According to RPBE on rescaled rev-vdW-DF2 geometries, Mo in place of one Al atom 5.7 Å below the Al-terminated NiAl(100) surface (remark: the same calculation in rev-vdW-DF2 missed its lab check on pure metals; the clean slab may be magnetic) has a Mo_Al defect formation energy with chemical potentials from solid Mo and solid Al of 2.30 eV.

At the ωB97M-V/SMD//B3LYP-D4 level, the aqueous SiF3-OSiH3 + H3PO4 + H3O⁺ reaction (Si–O cleavage, SiO2 cluster model) (3 further explicit waters, etchant at 1 mol/L, its parts already together, associative path) (remark: this method missed its lab check; rough, as its top isn't a saddle) shows a ΔG‡ at 25 °C (maximum rise in G from the reactants or any prior minimum) of 60.8 kJ mol⁻¹ and a log10 k (Eyring, per bond, k in s⁻¹, 25 °C, 1 M preassociated etchant) of 2.1.

At the HSE06 level, the oxygen vacancy near the interface between Al2O3 and As-terminated In0.5Ga0.5As(001) (1.8 Å into the amorphous Al2O3 from interface 1, the upper As-terminated (001) face of In0.5Ga0.5As against Al2O3) (remark: one site in one model; shallow levels aren't counted) shows a lowest-energy charge state over the entire In0.5Ga0.5As bandgap of 0.00 e.

At the DD-r2SCAN level, a pair made of fluorine substituting for oxygen and a vacant gallium site (F(O)–Va(Ga)) in β-gallia (C2/m) (on the Ga site with 4 O neighbours at a mean 1.84 Å and the O site with 3 Ga neighbours at a mean 1.91 Å, net spin 3 μB at charge +1 and 2 μB at charge 0, in a metastable form at charge +1) (remark: the host also self-traps holes; such barriers missed their lab check, and real ones can be far lower) shows a Marcus hole-capture barrier, q = 0 of 0.00 eV.

At the r2SCAN+rVV10 level, the reaction Hf* + 4 F* + HCOOH(g) → Hf vacancy + HfF3(HCOO)(g) + HF(g) at a top Hf atom (originally bonded to 6 F; already out on the surface, 6.3 Å from its lattice site) on fluorinated monoclinic HfO2(-111) surface at a F coverage of 18.3 nm⁻² (in a rebuilt form of the surface, 1.31 nm² cell) (remark: this method missed its lab check on which materials etch; the surface has many rebuilt forms, and lower ones may exist; the surface is metastable, as it has a lower form) shows an overall reaction energy, normalised to the number of atoms removed of 2.77 eV.

According to LC-ωPBE-D3(BJ)/SMD//B3LYP-D4, the aqueous cleavage of the Sc-O bond of Sc(OH)F(H2O)-OSc(OH)2(H2O) (a cluster model of Sc2O3) by acid hydrolysis with H3O⁺ (3 further explicit waters, etchant at 1 mol/L, hydrolysis) (remark: this method missed its lab check; the change with temperature is unreliable; the metal has fewer neighbors than in many solids, so may react far more easily than its film; the metal may hold too few waters; ωB97M-V's barriers on metals are below measured ones; forms with a further bridge, which can be much lower, were left out) has a decadic logarithm of the Eyring–Polanyi rate per bond in s⁻¹ at 80 °C with etchant at 1 mol dm⁻³ of 6.3 and a decadic logarithm of the Eyring–Polanyi rate per bond in s⁻¹ at 160 °C with etchant at 1 mol dm⁻³ of 7.4.

At the r2SCAN+rVV10 on rev-vdW-DF2 geometries level, an ordered monolayer of the alcohol C18H38O (R-OH → RO* + ½ H2, R = octadecyl) on bare Al(111) (remark: not checked against measurements; a thicker slab binds a little more weakly; a small difference, which magnifies errors) shows a differential reaction energy per molecule from 3.63 to 4.15 molecules/nm² (negative = favorable) of -2.6 eV and a differential reaction energy per molecule from 4.15 to 4.84 molecules/nm² (negative = favorable) of -1.3 eV.

At the r2SCAN with semicore states level, an O atom (bonded to 2 Ga and 1 Zn at 1.85 to 1.99 Å) in amorphous GaZnO_x (Ga/Zn = 2/1) (defect-free, quenched sample 5) (remark: such values missed their lab check; a learned potential made the glass) shows a C_Q(¹⁷O) of 5.80 MHz.

At the HSE06 level, monoclinic HfO2, space group P21/c, with Ba on 6.25% and W on 6.25% of cation sites (stress-free, one quasi-random Hf28Ba2W2O64 cell) (remark: not checked against measurements) shows an average ion-clamped dielectric constant ε∞ of 4.29.

At the RPBE level, interfacial Ag in the Mo(110)/SiO2(0001) coincidence interface (crystalline SiO2, α-quartz structure, O-terminated) (one solute atom per 1.19 nm², matched at 17:6 surface cells, rotated by 4.7°, SiO2 strained by -0.9% and -4.3%) (remark: not checked against measurements; an idealized interface, with no sites tried inside the SiO2; the partner has distorted) shows a min E_seg vs. substitutional solute in bulk Mo (E_seg < 0: segregation favored) of -1.54 eV.

According to PBEsol, Ga migration by the vacancy mechanism in Ag (Fm-3m) (path: the lowest for long-range travel, on Ag's site, paired with a vacancy of Ag) has a diffusion barrier of 0.60 eV.

At the r2SCAN level, the Σ9 (771)/(-5-57)[1-10] asymmetric tilt grain boundary in rock-salt MgO shows a maximum interstitial hole radius (hole center to nearest nucleus) of 2.36 angstrom.

At the rev-vdW-DF2 level, the reaction Sc(Me-amd)3* → Sc(Me-amd)2* + Me-amd* on Al/Sc-terminated Al3Sc(111) precovered with 2.5 CH3CH(CH2)CH3 per nm² (2.03 nm² cell, Me-amd: N,N'-dimethylacetamidinate) shows a d(Sc–N) at the transition state for the bond being cleaved of 4.00 angstrom, an absolute value of the transition-state imaginary frequency, frozen slab of 43 1/cm, a Bader charge on the adsorbate in the transition state (net) of -0.66 e and a ZPE correction to the forward barrier of -0.03 eV.

According to r2SCAN ΔSCF on r2SCAN+rVV10 geometries, a Cl atom (in Cl5W; bonded to W, and to Al of the surface; Cl-W 2.87 Å, Cl-surface Al 2.23 Å) of reacted WCl6 (split into Cl5OW (with O from the slab, on Al) and Cl (on Al)) on clean α-Al2O3(0001) (coverage 0.73 per nm²) (remark: its lab check passed, but had no case like this; other products may be lower) has an EB(Cl 2p3/2) (adsorbate-free surface E_vac = 0, calibrated to one experimental line) of 203.85 eV.

At the LAK ΔSCF on r2SCAN geometries level, an O atom (neighbours Ga at 1.84 Å (which has 4 O), Ga at 1.89 Å (5 O), Ga at 1.95 Å (4 O); 3.61 Å from the defect) at an O vacancy with one H 3.6 Å away (charge -1; as H on metal; the missing O was bonded to 1 In and 2 Ga; the metals nearest to the vacant site are In at 1.5 Å, Ga at 1.7 Å, In at 2.5 Å, Ga at 3.0 Å and Ga at 3.3 Å) in amorphous InGaO_x (In/Ga = 1/2) (remark: not checked against measurements; a learned potential made the glass; metals trap two of the electrons, and in HSE06 such forms are almost never as stable as charge +1; without the cell's charged background, about 0.2 eV higher per unit of positive charge) shows an O 1s core-level binding energy shift relative to the O average in the defect-free film of -0.17 eV.

According to RPBE//rev-vdW-DF2, the surface reaction RuCl4* → RuCl3* + Cl* on CsCl-type RuSi (110), Ru/Si-terminated, carrying 6.2 Cl per nm² beforehand (0.97 nm² cell) (remark: the saddle has no imaginary mode on a rigid slab; the surface itself rearranges; the layer rearranges into a higher form than its reference, and a lower one may exist; the search may have missed a lower arrangement of the layer; the top lies below the separated reactants or products) has a ΔΔE_TS (covered − clean, each vs. gas phase) of 2.68 eV.

According to r2SCAN molecular dynamics, the recoil ejection of S from the surface of initially bare Mo(100), then modified (added S: 5.1 per nm²) (kick along the outward normal to the S atom, which has 5 S-Mo bonds to the surface and is outermost, 0.79 nm² cell at 0 K, one trajectory after a recoil of 7.471 eV) has an outward normal displacement of S at t = 8.13 fs of 0.54 angstrom, an outward normal displacement of S at t = 17.01 fs of 1.07 angstrom, an outward normal displacement of S at t = 25.47 fs of 1.51 angstrom, an outward normal displacement of S at t = 37.99 fs of 2.04 angstrom, an outward normal displacement of S at t = 54.43 fs of 2.57 angstrom and an outward normal displacement of S at t = 71.41 fs of 3.01 angstrom.

According to ωB97M-V/SMD//B3LYP-D4, the breaking of the silicon-silicon bond in Si(OH)3-SiF3 (a molecular model of silicon) by the F⁻ ion in water (3 further explicit waters, etchant at 1 mol/L, associative path) (remark: this method missed its lab check) has a ΔG‡ at 25 °C (maximum rise in G from the reactants or any prior minimum) of 22.7 kJ mol⁻¹, a decadic logarithm of the Eyring–Polanyi rate per bond in s⁻¹ at 25 °C with etchant at 1 mol dm⁻³ of 8.8 and an Eyring log(k2/M⁻¹ s⁻¹) per bond at 25 °C and infinite dilution of 8.8.

According to HISS, O interstitial in 1:3:2 (In:Ga:Zn) amorphous In-Ga-Zn oxide (at a site where it rests at charge 0 as a peroxide ion, with O bonded to Ga at 1.88 Å, Zn at 2.05 Å, and O bonded to Zn at 2.13 Å, In at 2.21 Å) (remark: a learned potential made the glass; not checked against measurements, and a related check on crystals missed; a single hole may be bound too weakly; one site in one model; includes a lasting rearrangement of the glass) has a (0/-) CTL below the CBM of 1.11 eV, a (-/2-) CTL below the CBM of 2.07 eV, a (0/-) CTL above the VBM of 2.66 eV and a (-/2-) CTL above the VBM of 1.70 eV.

At the HSE06 level, C on O's site next to P on Si's site in alpha-quartz SiO2 (P3221) (net spin 2 μB at charge +1 and 1 μB at charge 0) (remark: from an extrapolated curve; such barriers missed their lab check, and real ones can be far lower) shows a classical electron trapping barrier from configuration-coordinate potential energy curves, defect charge +1 before capture of 1.82 eV.

At the harmonic transition-state theory on RPBE//rev-vdW-DF2 level, HCOOH* → COOH* + H* on Cp-precovered Ru(10-15) (1.8 Cp/nm²) (1.69 nm² cell) (remark: any barrier to entering the layer is left out; no saddle, as the path falls straight to the products) shows a log10 of the reactive sticking coefficient at 300 °C, neglecting site blocking by the layer of -0.3.

At the r2SCAN+rVV10 level, a neutral S atom on Si's site in clean Si(001)-2×1, strained by −3.0% in its plane (2.22 nm² cell) (remark: this method missed its lab check; includes a rearrangement of the surface; may include the trapping of the dopant's carrier) shows an E(layer 4, under a dimer row) − E(layer 9) of -1.57 eV.

At the r2SCAN+rVV10 level, a Cl atom (bonded to Si and Ni of the surface) of reacted NbCl5 (split into Cl3Nb (on Ni and Si), Cl (on Si) and Cl (on Ni and Si)) on bare Pnma-NiSi(010) (shortest cell edge along b) (coverage 0.89 per nm²) (remark: the thin slab distorts; the surface is metastable, as it has a lower form; other products may be lower) shows an adsorbate–surface Cl–Si bond length of 2.22 angstrom, an adsorbate–surface Cl–Ni bond length of 2.38 angstrom and a Δz above the uppermost heavy atom of the adsorbate-free surface of 2.1 angstrom.

According to r2SCAN, an In atom (with a share of the trapped electrons; neighbours O at 2.13, 2.14, 2.37 and 2.54 Å; nearest metal In at 2.88 Å; 3.0 Å from the defect) at interstitial H (charge -1; as a hydroxyl; nearest metals Zn at 2.4 Å, Zn at 2.6 Å, Ga at 2.7 Å, In at 2.7 Å and In at 3.0 Å) in In-Ga-Zn oxide (amorphous, 3:2:1 metal atomic ratio) (remark: not checked against measurements; a learned potential made the glass; metals trap two of the electrons, and in HSE06 such forms are almost never as stable as charge +1; includes a lasting rearrangement of the glass; without the cell's charged background, about 0.2 eV higher per unit of positive charge; with the core hole its sign may differ) has an initial-state In 1s core-level shift (CLS) from the mean In binding energy in the defect-free film of 0.66 eV and an initial-state contribution to the In 1s binding energy shift, referenced to the same atom with no defect present of 0.31 eV.